First-principles data

## lithium cobalt vanadium oxide (Li₃Co₂VO₆) (space group C2)
r2SCAN+U results
minimum of the donor d character at the valence band edge and the acceptor d character at the conduction band edge: 57 %

## manganese tungsten oxide (Mn₃WO₆) (space group R3̄)
r2SCAN+U results
minimum of the donor d character at the valence band edge and the acceptor d character at the conduction band edge: 47 %

## manganese vanadium rhenium oxide (MnVReO₇) (space group R3)
r2SCAN+U results
minimum of the donor d character at the valence band edge and the acceptor d character at the conduction band edge: 7 %

## MnTaO₃F (space group Pc)
r2SCAN+U results
minimum of the donor d character at the valence band edge and the acceptor d character at the conduction band edge: 56 %

## MnHfV2O8 (space group I-4m2)
r2SCAN+U results
minimum of the donor d character at the valence band edge and the acceptor d character at the conduction band edge: 56 %

## silver niobium selenide (Ag₃NbSe₄) (space group P4̄3m)
r2SCAN+rVV10 results
minimum of the donor d character at the valence band edge and the acceptor d character at the conduction band edge: 24 %